First-principles data

Formula  System  Functional  WBI(Si–F_leaving)  IAO atomic charge at the Si centre [e]  IAO-derived partial atomic charge on the F being displaced [e]  Wiberg bond order (WBO) of the forming silicon–oxygen bond
the first transition state in the aqueous cleavage of the Si-F bond of Si(OH)3-F by acid hydrolysis with H3O⁺  2 further explicit waters, etchant at 1 mol/L, associative path; at this point: Si-O forms  ωB97M-V/SMD//B3LYP-D4  0.58  1.97  -0.61  0.23